Simulation summary

[r²SCAN with HSE06 band edges] HfZrO4 in Cmmm, As on O's site, on the 4g site with 1 Hf + 2 Zr neighbours at a mean 2.10 Å, in the growth that favours it most, with chemical potentials relative to the elements of 0 eV for As and -4.18 eV for O (remark: the host itself is unstable; the chemical potentials are unsure; an unsure finite-size correction; not checked against measurements): formation energy at the VBM for charge state +6 = -9.54 eV